DFT results

baddeleyite (zirconium dioxide), oxygen vacancy defect (Vac_O), charge +1, spin 1/2, on the O site with 3 Zr at a mean 2.09 Å, about C1 symmetry, nucleus: Zr with 6 O at 2.04 to 2.26 Å, with the most spin; r2SCAN on HSE06 geometries (remark: hardly checked against measurements for such a metal; much of the isotropic part may be the PAW potential's error; the isotropic part is numerically unsure by about 3 MHz; the orbital term is left out, and may be large; the isotropic part lacks core polarization; in a test radical the isotropic part was over 25% off the all-electron value); isotropic ⁹¹Zr HFCC: -71.6 MHz